First-principles data

crystal; space group; functional; E_f [eV atom⁻¹]
bismuth aluminum sulfide BiAlS3; Ama2; r2SCAN+rVV10; -0.81